Computed values

[r²SCAN+rVV10] Bi2O2S (space group Pnnm), (100) surface, 5.7 Å thick layer: electron affinity = 3.98 eV
[GAM] MgI2 (space group P3m1), 2D sheet, 2-layer stack: electron affinity = 2.68 eV